Compound; System; Functional; Remark; Result
4H-SiC; S–O complex (S_C–O_i), 4H polytype, charge +1, spin 1/2, on the quasi-cubic site of C, about C1 symmetry, nucleus: C with 4 Si at 1.86 to 1.90 Å, 2.73 Å from the atom with the most spin; r²SCAN on HSE06 geometries; "this charge is never the stable one; in a test radical the isotropic part was over 25% off the all-electron value"; "A_iso(¹³C) 34.5 MHz; ¹³C anisotropic hyperfine parameter b (A∥ = a + 2b) 6.05 MHz"
cubic diamond (C); Rh on a lattice site (Rh_C), charge 0, spin 1/2, about C3v symmetry, nucleus: C with 3 C at 1.48 to 1.52 Å and 1 Rh at 1.83 Å, 3.09 Å from the atom with the most spin, mean of 3 alike; PBEsol on HSE06 geometries; -; "A_iso(¹³C) 0.66 MHz; ¹³C anisotropic hyperfine parameter b (A∥ = a + 2b) 3.02 MHz; spin-up minus spin-down electron count in the atom's Voronoi cell 0.031 electrons"